Computed values

Calculations on Mg2(SeO3)F2 [Pnma] with r²SCAN yield a hole effective mass along a of 3.5 m_0, a mh* along c of 4.5 m_0 and a hole effective mass along the b axis of 19 m_0.

Calculations on rhombohedral sodium dysprosium erbium selenide (Na4DyEr3Se8) [R-3m, No. 166] with r2SCAN+rVV10 yield an effective mass of holes in the a–b plane of 0.52 m_0 and a mh* along c of 3.0 m_0.

Calculations on BaMnB2O5 [P21/c] with r2SCAN+U yield a mh* along c of 48 m_0 and a hole effective mass along the b axis of 49 m_0.

Calculations on trigonal cesium sodium plutonium oxide (Cs3NaPu2O9) [P-3m1, No. 164] with r²SCAN yield an effective mass of holes in the a–b plane of 3.8 m_0 and a mh* along c of 3.9 m_0.